derived from the RPA on formation and cohesion (on r2SCAN's orbitals) gives Sc2FeRh4AlB2 (space group P4/mbm) a heat of formation per weight by the RPA of 1.390 kJ/g.
derived from the RPA on formation and cohesion (on r2SCAN's orbitals) predicts that VMnB$_{2}$ (space group Amm2, #38) has a heat of formation per weight by the RPA of 1.778 kJ/g.